## reaction Me-amd* + O* → CH3NC(CH3)NCH2* + OH* on Ru(0001), Me-amd: N,N'-dimethylacetamidinate
harmonic transition-state theory on rev-vdW-DF2 results
remark: this method missed its lab check on barriers
log10 of the forward rate constant in site⁻¹ s⁻¹ at 200 °C and unit coverages: 0.2
log10 of the forward rate constant in site⁻¹ s⁻¹ at 300 °C and unit coverages: 2.5
log10 of the forward rate constant in site⁻¹ s⁻¹ at 400 °C and unit coverages: 4.1
log10 of the reverse rate constant in s⁻¹ at 300 °C, per site at unit coverages: 4.5